{"compound": "diffusion of the pair of substitutional Cu and a vacancy on Al sites along the Σ5 (310)[001] symmetric tilt grain boundary in L12 Al3Sc", "method": "RPBE", "remark": "not checked against measurements", "segregation energy from the same defect in bulk Al3Sc (negative if bound) [eV]": -1.45}
{"compound": "diffusion of the pair of substitutional Si and a vacancy on Al sites along the coincidence interface of Al3Sc(111) with O-terminated α-quartz SiO2(0001)", "system": "matched at 3:4 surface cells, rotated by 30°, SiO2 strained by 1.7% and 1.7%", "method": "r2SCAN", "remark": "this method missed its lab check; an idealized interface; a lower structure may exist", "segregation energy from the same defect in bulk Al3Sc (negative if bound) [eV]": -2.14}